Simulation summary

[r²SCAN+rVV10] pristine Cu(111), (cyclopentadienyl)tris(dimethylamido)hafnium adsorbed on a full inhibitor layer of hexafluoroacetylacetone (enol) (bound by Hhfac → C5HO2F6* + ½ H2; 2.7 per nm²), 1.48 nm² supercell: smallest separation between an H atom of the molecule and an F atom of an inhibitor = 2.41 angstrom, precursor Hf height above the top non-hydrogen atom of the undisturbed layer = 2.8 angstrom, sum of the Bader net atomic charges over the adsorbed molecule = 0.12 e
[r²SCAN+rVV10] pristine Ru(0001), bis(ethylcyclopentadienyl)ruthenium adsorbed on a full inhibitor layer of CF3COOH (bound by CF3COOH → C2O2F3* + ½ H2; 6.3 per nm²), 1.57 nm² supercell: smallest separation between an H atom of the molecule and an F atom of an inhibitor = 2.36 angstrom, precursor Ru height above the top non-hydrogen atom of the undisturbed layer = 3.6 angstrom, sum of the Bader net atomic charges over the adsorbed molecule = 0.37 e